| crystal | case | theory | remark | result |
|---|---|---|---|---|
| gas-phase dissociative ionization e⁻ + Ru(C4H6) → Ru⁺ + 1,3-C4H6 + 2 e⁻ | ligand: butadiene | B2GP-PLYP-D3(BJ)//ωB97X-D3(BJ) | not checked against measurements; an atom's spin-orbit lowering may be too small | thermochemical threshold energy at 0 K 9.70 eV |
| gaseous Mo(CO)5(PH3) | name: pentacarbonyl(phosphine)molybdenum | ωB97M-V//ωB97X-D3(BJ) | the ion is at best metastable | C 2p share of the extra electron's orbital in the relaxed anion 49 %; O 2p share of the extra electron's orbital in the relaxed anion 19 %; P 3s share of the extra electron's orbital in the relaxed anion 8 %; Mo 4d share of the extra electron's orbital in the relaxed anion 4 %; H 1s share of the extra electron's orbital in the relaxed anion 4 %; share of the extra electron's orbital in the relaxed anion that lies outside the free atoms' occupied shells 11 % |
| a-Al<sub>2</sub>O<sub>3</sub> slab with 7.2 surface OH per nm² | reaction Mo(MeCp)(CO)2(NO) → Mo(MeCp)(CO)(NO)* + CO (Mo(MeCp)(CO)2(NO) = dicarbonyl(methylcyclopentadienyl)(nitrosyl)molybdenum) at a full inhibitor layer of bis(dimethylamino)dimethylsilane (bound by SiMe2(NMe2)2 + H* → SiC4H12N* + C2H7N; 1.8 per nm²), 1.11 nm² periodic slab model | rev-vdW-DF2//r²SCAN+rVV10 | not checked against measurements; an unconfirmed saddle; one patch of a glass that a learned potential made; the slab has a lower form | transition-state energy (relative to the separated reactants) 1.64 eV; activation barrier (from the adsorbed state) 2.17 eV; shift of the transition-state energy by the inhibitor (inhibited less uninhibited surface, each at its best site) 1.29 eV |
| gaseous Pb(acac)2 | from the crystal with space group P21/c, 4 formula units per primitive cell | rev-vdW-DF2 | - | dipole moment 1.96 D; lowest harmonic wavenumber 30 cm-1; mean Pb-O bond length 2.333 Å |
| 1,3-cyclohexadiene adsorbed on α-cristobalite SiO2(101) with 4.9 single silanols per nm² | undissociated, 0.61 molecules/nm² | r²SCAN+rVV10 | - | deformation energy of the surface 0.07 eV; deformation energy of the adsorbate 0.00 eV; interaction energy of the deformed adsorbate and surface -0.66 eV; nonlocal dispersion term of the adsorption energy -0.27 eV |
| layered hexagonal (held flat) Al0.75Sc0.25N with Y on 8.33% of the cation sites | stress-free, one quasi-random Al32Sc12Y4N48 cell | HSE06 on r²SCAN+rVV10 geometries | not checked against measurements | highest filled level relative to the wurtzite phase's (aligned at the anions) 1.20 eV; lowest empty level relative to the wurtzite phase's (aligned at the anions) -0.53 eV |
| orthorhombic antimony(III) selenide | C atom occupying a Sb lattice site, 4c site, 5-fold coordinated by selenium, average site–Se distance 2.84 Å | DD-RSH-CAM | this method missed its lab check | transition level above valence band (+1/0) 0.95 eV; transition level below conduction band (+1/0) 0.46 eV; transition level above valence band (0/-1) 1.25 eV; transition level below conduction band (0/-1) 0.16 eV |
| the gas-phase reaction ZnMe(OEt) → ZnMe(OH) + C2H4 | - | ωB97M-V//PBE0-D3(BJ) | not checked against measurements | reaction enthalpy at 298 K 47.6 kJ/mol; Gibbs energy of reaction at 298 K and 1 bar 4 kJ/mol; Gibbs energy of reaction at 500 K and 1 bar -28 kJ/mol; Gibbs energy of reaction at 700 K and 1 bar -60 kJ/mol |